DFT results

zincblende CuCl [F-43m]
functional: DFT (PBEsol)
highest zone-center phonon frequency of the computed cell: 254.8 cm^-1
Poisson's ratio from the Hill-averaged bulk and shear moduli: 0.423
longitudinal sound speed in the polycrystalline material: 4.148 km s⁻¹
transverse wave speed c_T in a polycrystalline solid: 1.515 km s⁻¹
elastic Debye temperature θ_D: 193.4 K
experiment: Poisson's ratio 0.396 (zincblende, Hill average from single-crystal stiffnesses, ultrasonic pulse), longitudinal speed of sound 3.512 km/s (zincblende, Hill average from single-crystal stiffnesses, ultrasonic pulse), transverse speed of sound 1.456 km/s (zincblende, Hill average from single-crystal stiffnesses, ultrasonic pulse), Debye temperature 240 K (sphalerite, 300 K)

Na5LiS3 [Imm2]
functional: PET-OMat-S (machine-learned potential)
highest zone-center phonon frequency of the computed cell: 289.2 cm^-1
enthalpy of mixing ΔH_mix from the Fm-3m end members Li2S and Na2S: 27.92 meV per atom

LaPb3Te4 [Pm-3m]
functional: rev-vdW-DF2
highest zone-center phonon frequency of the computed cell: 114.1 cm^-1